Simulation summary

DFT-r2SCAN run on Al2Co3Si (space group P4/mmm, tetragonal) finished: shear modulus = 115 GPa, Young's modulus = 290 GPa
DFT-PBEsol run on ScZr5N4 (space group C2/m) finished: shear modulus = 93 GPa, Young's modulus = 239 GPa
DFT-PBEsol run on Cr3GeN (space group P-421m, tetragonal) finished: shear modulus = 109 GPa, Young's modulus = 283 GPa
r2SCAN+rVV10 run on In3AuLa2 (space group Pmm2, orthorhombic) finished: shear modulus = 37 GPa, Young's modulus = 94 GPa
DFT-r2SCAN run on Cr3N (space group C2221) finished: shear modulus = 100 GPa, Young's modulus = 237 GPa
DFT-r2SCAN run on AlAuSc (space group P-62c, hexagonal) finished: shear modulus = 42 GPa, Young's modulus = 113 GPa
DFT-r2SCAN run on Co3Ta4 (space group P6/mmm, hexagonal), ISPIN = 1 finished: shear modulus = 132 GPa, Young's modulus = 335 GPa
DFT-r2SCAN run on MoVTi3 (space group P21/m, monoclinic) finished: shear modulus = 52 GPa, Young's modulus = 138 GPa